HSE06 on r2SCAN geometries run on non-crystalline In-Ga oxide of metal composition In:Ga = 1:1, In atom (bonded to 6 O; to 5 O without the defect; 3.34 Å from the defect) at an O vacancy holding one H (charge +1; as H on metal; the missing O was bonded to 3 In and 1 Ga; nearest metals Ga at 1.8 Å, In at 2.3 Å, In at 2.4 Å, Ga at 3.2 Å and In at 3.3 Å) (remark: such values missed their lab check, which had only other elements; a learned potential made the glass) finished: QCC C_Q for In-115 = 299 MHz
ωB97M-V without VV10//ωB97X-D3(BJ) run on gaseous HCNH, name: iminomethyl radical (remark: not checked against measurements) finished: mean electronic polarisability at zero frequency = 3.41 Å³